Simulation summary

rev-vdW-DF2 run on Ge2TiSe2Te2 (C2/m) (remark: doubtful: the cell's symmetry or starting geometry may have kept it from a lower structure) finished: D(E) averaged from about 0.2 eV below to about 0.2 eV above E_F = 0.307 states/eV per atom
DFT-PBEsol run on Ta5HfSi4 (P4/m) finished: D(E) averaged from about 0.2 eV below to about 0.2 eV above E_F = 0.504 states/eV per atom
DFT-r2SCAN run on Zn3MgSe2Te2 (Cmm2) finished: volumetric mass density = 4.946 g/cm³, average distance from each atom to its closest neighbor = 2.541 angstrom, lattice parameter a = 8.424 angstrom, lattice parameter b = 8.493 angstrom, cell length c = 5.947 angstrom, mean distance between the zinc site and the 4 closest atoms = 2.566 angstrom
DFT (LDA) run on BaPb5 (P6/mmm) (remark: doubtful: it includes the strain energy of another functional's geometry) finished: heat of formation = -0.3 eV per atom